We ran PBE0-D3(BJ) on r²SCAN+rVV10 geometries on the reaction Si-O + NH3 → Si-NH2 + H-O of one molecule with one Si-O bond in SiO₂ (amorphous, low density) (lowest obtained in a survey of bonds of the same type) (remark: barely checked against measurements; the glass is a bond-switching model; probably about 0.2 eV too low, to judge by coupled cluster on molecules) and found that its reaction barrier measured from the free molecule and the empty glass is 0.57 eV.

When the Ti-C pair (Ti on Al's site and interstitial C) in RuAl (Pm-3m) (CsCl type structure, 108-site supercell, 1.98 Å apart, sharing no host neighbours, C beside 1 Al and 4 Ru) is calculated with RPBE on rescaled r²SCAN geometries (remark: not checked against measurements), the binding energy of the complex (positive if association is favoured) is 0.045 eV.

When the reaction CHOH* → CH* + OH* on ScSi(010) is calculated with non-spin-polarized r²SCAN+rVV10//rev-vdW-DF2 (remark: the same calculation in rev-vdW-DF2 missed its lab check; these minima needn't be the lowest), the forward barrier height from the neighbouring reactant-side minimum to the transition state is 0.126 eV and the reverse barrier from the local minimum just after the transition state is 2.134 eV.

We ran r2SCAN on the Oᵢ defect in Mo₂C (#60) (lowest-energy O interstitial, CN = 4 Mo, off-lattice displacement of host C) and found that its q_Bader(O) is -1.20 e and its QTAIM atomic basin volume of O is 8.3 Å^3.